Simulation summary

We ran HSE06 hybrid DFT on Pt3 Ta1 [P-6m2] and found that its density of states within about 0.4 eV of the Fermi level is 0.429 states/eV per atom.
When Cu4 Gd1 Sc1 [Pmna] (2 + 2 superlattice) is calculated with HSE06 hybrid DFT, the density of states within about 0.4 eV of the Fermi level is 0.551 states/eV per atom, the spin polarisation near the Fermi level is 4.00 % and the largest spin moment on one atom is 7.190 μB.